{"compound": "niobium oxide Nb2O5", "space_group": "C2", "system": "(001)-oriented surface, O termination above Nb", "method": "r²SCAN", "Δz of surface O (positive away from the slab center) [Å]": -0.23}
{"compound": "Y4GeO8", "space_group": "Pnma", "system": "interstitial Y", "method": "r2SCAN with HSE06 band edges", "remark": "further charges may be stable", "(+3/+1) transition level above the valence band [eV]": 2.52, "(+3/+1) transition level below the conduction band [eV]": 2.48}